Calculated properties

Q: What does RPBE//rev-vdW-DF2 give for RuCl₂ adsorbed on the Ru(0001) surface (remark: the same calculation in rev-vdW-DF2 missed its lab check)?
A: The formation energy E_f with respect to solid ruthenium and gaseous HCl and H₂ is -0.88 eV.

Task: estimate the rev-vdW-DF2 result for MoCl adsorbed on Mo(110) precovered with 23.2 B per nm² (1.12 nm² cell) (remark: this method missed its lab check on clean surfaces).
Answer: formation energy E_f with respect to solid molybdenum and gaseous HCl and H₂ -2.99 eV and change in adsorption energy relative to the clean surface (positive = weaker binding) -2.26 eV

Q: What does DD-PBE0 give for the N_O defect in amorphous InGaZnO₄ with a low mass density of 5.24 g cm⁻³ (on a threefold O site with Ga (1.81, 1.86 Å) and Zn (2.00 Å) neighbors in the defect-free host, Fermi energy at the conduction band edge, with respect to ½N₂ and ½O₂) (remark: a learned potential made the glass; not checked against measurements, and a related check on crystals missed; one site in one model; includes a lasting rearrangement of the glass)?
A: The defect formation energy, q = +1 is 6.73 eV.